Task: estimate the r2SCAN+rVV10 result for Al(111) on top of MgMoN2(0001) (remark: this method failed a lab check: work of separation).
Answer: work of interfacial separation 1.43 J/m²

Task: estimate the r2SCAN+rVV10 with HSE06 band edges result for the AlAs(110)/Ca2V2O7(001) interface.
Answer: hole barrier from AlAs into Ca2V2O7 3.51 eV and electron barrier from Ca2V2O7 into AlAs 0.976 eV

Q: What does r2SCAN+rVV10 with HSE06 band edges give for a Cu3Au(100) contact on Nb2Se9(001) (remark: this method failed a lab check: a barrier's change between two metals on one substrate)?
A: The n-SBH is 0.691 eV and the p-SBH is 0.797 eV.

Q: What does r2SCAN+rVV10 give for Au(111) on Y2Si2O7(110) (thortveitite structure) (remark: this method failed a lab check: a work of adhesion's change between two substrates)?
A: The work of separation (WoS) is 0.690 J/m², the work of adhesion Wad (at most 2γ_metal) is 0.694 J/m² and the Young–Dupré contact angle is 116 degrees.

Q: What does r2SCAN+rVV10 give for Fm-3m Au(111) on P212121 KAs(010), fit 2?
A: The d_min (film–substrate) is 2.63 Å and the interface dipole barrier is 3.11 eV.

Task: estimate the r2SCAN+rVV10 result for R-3m RbHoO2(0001) on P63/mmc GaS(0001).
Answer: work of interfacial separation 0.261 J/m², d_min (film–substrate) 3.64 Å and interface dipole barrier -2.39 eV

Q: What does r2SCAN+rVV10 give for PtCoO2(01-12) on top of YInO3(11-20) (remark: this method failed a lab check: work of separation)?
A: The work of interfacial separation is 1.17 J/m².

Q: What does r2SCAN+rVV10 give for AlSb(111)B on top of Bi4Te3(10-14)?
A: The work of interfacial separation is 0.777 J/m², the d_min (film–substrate) is 2.61 Å and the interface dipole barrier is 0.280 eV.